compound, symmetry, method, result
zircon-type BNbO₄, -, GGA-PBEsol, elastic stiffness constant C33 618.0 GPa; elastic stiffness constant C44 154.0 GPa; VRH Poisson's ratio 0.263; longitudinal wave velocity of the polycrystalline aggregate 9.562 km/s; polycrystalline shear wave velocity 5.424 km/s; θD from the mean sound velocity 868.7 K
Y₂Ag, P4/mmm, GGA-PBEsol, elastic stiffness constant C33 81.54 GPa; elastic stiffness constant C44 37.96 GPa; directionally averaged bare plasma frequency 3.462 eV; unscreened plasma energy in the basal plane 3.989 eV; Drude plasma energy ħω_p along the c axis 2.035 eV; ρ × λ (directional average) 15.09 10⁻¹⁶ Ω m²
Ti₂Hf₂CN₃, P3̄m1, GGA-PBEsol, elastic stiffness constant C33 614.9 GPa; elastic stiffness constant C44 96.72 GPa; VRH Poisson's ratio 0.264; longitudinal wave velocity of the polycrystalline aggregate 6.856 km/s; polycrystalline shear wave velocity 3.880 km/s; θD from the mean sound velocity 584.7 K
NbRu2Mo5, I4/mmm, GGA-PBEsol, elastic stiffness constant C33 357.7 GPa; elastic stiffness constant C44 101.9 GPa; VRH Poisson's ratio 0.354; longitudinal wave velocity of the polycrystalline aggregate 6.090 km/s; polycrystalline shear wave velocity 2.895 km/s; θD from the mean sound velocity 392.1 K
Pt₂HfSe₃Te₃, P3m1, rVV10, elastic stiffness constant C33 41.19 GPa; elastic stiffness constant C44 20.63 GPa; VRH Poisson's ratio 0.254
RuNb₂Ti₂, R3̄m, GGA-PBEsol, elastic stiffness constant C33 249.0 GPa; elastic stiffness constant C44 54.29 GPa; highest Gamma-point phonon wavenumber of the calculated cell 272.3 cm-1; VRH Poisson's ratio 0.370; longitudinal wave velocity of the polycrystalline aggregate 5.543 km/s; polycrystalline shear wave velocity 2.519 km/s
Cu3WAs2, P-4m2, GGA-PBEsol, elastic stiffness constant C33 286.9 GPa; elastic stiffness constant C44 22.92 GPa; VRH Poisson's ratio 0.379; longitudinal wave velocity of the polycrystalline aggregate 4.474 km/s; polycrystalline shear wave velocity 1.973 km/s; θD from the mean sound velocity 272.5 K
Ag₂NiY₃, P4/mmm, GGA-PBEsol, elastic stiffness constant C33 116.9 GPa; elastic stiffness constant C44 31.73 GPa; VRH Poisson's ratio 0.331; longitudinal wave velocity of the polycrystalline aggregate 4.172 km/s; polycrystalline shear wave velocity 2.096 km/s; θD from the mean sound velocity 251.8 K